First-principles data

Crystal  System  Theory  Remark  Result
H-covered Si(110)  reaction Si2H6(g) + H* → SiH3* + SiH4(g) (exchange with a surface group; the molecule's Si atom gives one of its own H atoms to the leaving group, and takes the surface's) at a surface Si atom, 1.25 nm² cell  rev-vdW-DF2//r2SCAN+rVV10  not checked against measurements  E<sub>ads</sub> before reaction (negative = bound) -0.24 eV; overall reaction energy, from separated reactants to separated products -0.22 eV; reaction energy ΔE, separated reactants → adsorbed products (before desorption) -0.38 eV; desorption energy E<sub>des</sub> (gaseous product) 0.17 eV
β-Si3N4(0001) with 6.0 NH2 and 6.0 NH per nm²  etch step (*N)SiF3 + MeOH(g) → *NH + SiF3(OCH3)(g) (MeOH breaking the last Si-N back bond; once the site has reacted with 2 HF; the site also has a dative bond), 1.50 nm² cell  HSE06-D3(BJ)//r2SCAN+rVV10 with a ωB97M-V cluster correction  not checked against measurements; the reference surface relaxed to a lower form  adsorption energy E<sub>ads</sub> before reaction (negative = exothermic) -0.55 eV; energy of the separated products relative to the separated reactants -0.22 eV; energy of the adsorbed products relative to the separated reactants -1.02 eV; desorption energy E<sub>des</sub> of the volatile product 0.80 eV